First-principles data

[r2SCAN] Zr2TiAu (P4/mmm), +1.6% biaxial strain in the (100) plane (remark: doubtful): mean Fermi velocity = 2.484 10⁵ m/s